Simulation summary

r2SCAN meta-GGA predicts that Hg5Se4S (space group R3m, no. 160) has a net spin moment of 0.00 Bohr magnetons per atom.
HSE06 hybrid DFT gives Be2CaTe3 (space group Cc, no. 9) a net spin moment of 0.00 Bohr magnetons per atom.